Computed values

the gas-phase dissociative ionization e⁻ + AsH(OiPr)2 → As(OiPr)2 + H⁺ + 2 e⁻ was studied in CCSD(T)//ωB97X-D3(BJ) (remark: not checked against measurements), where its thermochemical reaction threshold ΔE(0 K) equals 16.54 eV. dissociative electron attachment to gas-phase TiCl4(OH2) producing TiCl4⁻ and H2O was studied in CCSD(T)//ωB97X-D3(BJ) (remark: not checked against measurements; some of this molecule's thresholds have a large triples correction), where its thermochemical reaction threshold ΔE(0 K) equals -2.42 eV. the gas-phase dissociative electron attachment e⁻ + TeCl(NHtBu) → Te(NHtBu) + Cl⁻ was studied in CCSD(T)//ωB97X-D3(BJ) (remark: not checked against measurements), where its thermochemical reaction threshold ΔE(0 K) equals -0.77 eV. Within CCSD(T)//ωB97X-D3(BJ), the gas-phase dissociative ionization e⁻ + Mo(NtBu)(OH) → Mo(NtBu) + OH⁺ + 2 e⁻ (remark: not checked against measurements; some of this molecule's thresholds have a large triples correction; a ground state's spin is unsure; spin-contaminated) is found to have a thermochemical reaction threshold ΔE(0 K) of 17.95 eV. the gas-phase dissociative electron attachment e⁻ + Hf(NMe2)3(OAc) → Hf(NMe2)2(OAc) + NMe2⁻ was studied in r²SCAN-D4//ωB97X-D3(BJ) (remark: not checked against measurements), where its thermochemical reaction threshold ΔE(0 K) equals 3.53 eV. Within PBE0-D3(BJ)//ωB97X-D3(BJ), the gas-phase dissociative ionization e⁻ + IrCp(vtms)(CO) → IrCp(CO)⁺ + SiMe3(vinyl) + 2 e⁻ (vtms: vinyltrimethylsilane) (remark: not checked against measurements) is found to have a thermochemical reaction threshold ΔE(0 K) of 9.74 eV. the gas-phase ion-pair formation e⁻ + CoCp(SMe2) → Co(SMe2)⁺ + Cp⁻ + e⁻ was studied in ωB97M-V//ωB97X-D3(BJ) (remark: not checked against measurements), where its thermochemical reaction threshold ΔE(0 K) equals 7.50 eV. Within r²SCAN-D4//ωB97X-D3(BJ), the gas-phase ion-pair formation e⁻ + RhCp(vtms) → RhCp⁻ + SiMe3(vinyl)⁺ + e⁻ (vtms: vinyltrimethylsilane) (remark: not checked against measurements) is found to have a thermochemical reaction threshold ΔE(0 K) of 10.52 eV. the gas-phase dissociative ionization e⁻ + Nb(O)HEt2 → Nb(O)Et2 + H⁺ + 2 e⁻ was studied in B2GP-PLYP-D3(BJ)//ωB97X-D3(BJ) (remark: not checked against measurements), where its thermochemical reaction threshold ΔE(0 K) equals 16.60 eV. Within CCSD(T)//ωB97X-D3(BJ), the gas-phase dissociative ionization e⁻ + SiH(NMe2)2 → SiH(NMe2) + NMe2⁺ (rearranged) + 2 e⁻ (remark: not checked against measurements) is found to have a thermochemical reaction threshold ΔE(0 K) of 7.92 eV. the gas-phase dissociative ionization e⁻ + In(NMe2) → In + NMe2⁺ (rearranged) + 2 e⁻ was studied in CCSD(T)//ωB97X-D3(BJ) (remark: not checked against measurements), where its thermochemical reaction threshold ΔE(0 K) equals 8.26 eV. Within r²SCAN-D4//ωB97X-D3(BJ), the gas-phase reaction e + MoF5(NiPr2) → MoF5 + NiPr2⁺ + 2e with rearrangement of the cation (remark: not checked against measurements) is found to have a thermochemical reaction threshold ΔE(0 K) of 6.92 eV. the loss of Cl⁻ from WCl5(SH) on gas-phase electron attachment to leave neutral WCl4(SH) was studied in CCSD(T)//ωB97X-D3(BJ) (remark: not checked against measurements; some of this molecule's thresholds have a large triples correction), where its thermochemical reaction threshold ΔE(0 K) equals -1.72 eV. the gas-phase ion-pair formation e⁻ + Pt(CO)2(py) → Pt(CO)(py)⁻ + CO⁺ + e⁻ (py: pyridine) was studied in PBE0-D3(BJ)//ωB97X-D3(BJ) (remark: not checked against measurements), where its thermochemical reaction threshold ΔE(0 K) equals 13.89 eV. the gas-phase dissociative electron attachment e⁻ + nacnac → CH3NC(CH3)CHC(CH3)N⁻ + CH3 (parent molecule: the neutral radical of the N,N'-dimethyl-2,4-pentanediiminato ligand) was studied in CCSD(T)//ωB97X-D3(BJ) (remark: not checked against measurements), where its thermochemical reaction threshold ΔE(0 K) equals 1.12 eV. the gas-phase dissociative ionization e⁻ + AsCl2(hmds) → AsCl2⁺ + hmds + 2 e⁻ (hmds: bis(trimethylsilyl)amido) was studied in B2GP-PLYP-D3(BJ)//ωB97X-D3(BJ) (remark: not checked against measurements), where its thermochemical reaction threshold ΔE(0 K) equals 11.94 eV.